DFT results

DFT (PBEsol) gives hexagonal AlCu7 [P-6m2] a formation energy of -0.1 eV per atom. SOGGA predicts that orthorhombic LiGaS2 [Amm2] has a formation energy of -0.9 eV per atom. DFT (r2SCAN) gives VCo2PdN [P4/mmm] a formation energy of -0.3 eV per atom. MACE-MPA-0 (machine-learned potential) gives rhombohedral Nb2RhCo3 [R-3m] a formation energy of -0.2 eV per atom. DFT (r2SCAN) predicts that orthorhombic Ta6MoW4Ir [Imm2] has a formation energy of -0.3 eV per atom. SevenNet-0 (machine-learned potential) gives rhombohedral AgIn2Cl7 [R-3m] a formation energy of -0.8 eV per atom. DFT (PBEsol) gives hexagonal LaNbB4 [P6/mmm] a formation energy of -0.7 eV per atom. PET-OMat-S (machine-learned potential) gives orthorhombic Ni3Au2AgGe2 [Amm2] a formation energy of 0.0 eV per atom. PET-OMat-S (machine-learned potential) gives Mg2PbHg4Se7 [R3m] a formation energy of -0.5 eV per atom. DFT (LDA) predicts that Ti5Ru3 [P4/mmm] (remark: doubtful: it includes the strain energy of another functional's geometry) has a formation energy of -0.6 eV per atom. PET-OMat-S (machine-learned potential) predicts that tetragonal Ti3Fe2Pt [P4/mmm] has a formation energy of -0.5 eV per atom. hybrid DFT (HSE06) predicts that Ti2VW3 [P4/mmm] has a formation energy of 0.1 eV per atom. PET-OMAD-S (machine-learned potential) gives triclinic Hf2V7C6 [P1] a formation energy of -0.6 eV per atom. PET-OMAD-S (machine-learned potential) gives tetragonal Zn2InBi2 [I4/mmm] a formation energy of 0.1 eV per atom. hybrid DFT (HSE06) predicts that TiCoCuZn [F-43m] has a formation energy of -0.3 eV per atom. DFT (r2SCAN) gives tetragonal BaAg2O2 [I41/amd] a formation energy of -1.3 eV per atom.